Simulation summary

formula  space group  case  theory  remark  result
(110) Ni5Cu surface  P4/mmm  3.5 Å thick layer  PBEsol+SOC  -  net moment 0.6 μB per atom
YScCSe  R3m  -  DFT-LDA  doubtful: it includes the strain energy of another functional's geometry  energy of formation -1.2 eV per atom
Zn2V3O8  C2/m  Va(O)^0 defect (site 1 of 3), 26-atom host supercell  DFT (PBEsol)  -  density of states within about 0.4 eV of the Fermi level 0.443 states/eV per atom; spin polarisation near the Fermi level 47.96 %; net spin moment of the cell 1.998 μB; largest spin moment on one atom 0.911 μB
(11-20) Y2CS surface  P63/mmc  5.5 Å thick layer  DFT-LDA  -  electron affinity 3.4 eV
L12 Ni3Ge  Pm-3m  Ga(Ge) defect, 12.5% Ga doping  r2SCAN meta-GGA  -  lattice constant a 3.535 Å; mean distance from the doped site to its 12 nearest neighbours 2.505 Å; change in volume per atom 0.028 %
TiCo8  I4/mmm  -  DFT (PBEsol)  -  bulk modulus 222 GPa
VTaGe  P-62m  -  DFT (PBEsol)  -  energy of formation -0.4 eV per atom
(10-10) hexagonal close-packed tin surface  -  11.7 Å thick layer  HSE06 hybrid DFT  doubtful  density of states within about 0.2 eV of the Fermi level 0.532 states/eV per atom